First-principles data

Calculations on a single absorbed water molecule (intact H₂O or 2 OH) in bulk amorphous In-Zn oxide, In:Zn = 1:3 with r2SCAN meta-GGA (remark: a learned potential made the glass; not checked against measurements, and a related check on crystals missed; the sites that gave a value needn't be typical) yield a standard deviation over sites neighboring voids of the energy change on splitting the molecule into two hydroxyls of 0.13 eV.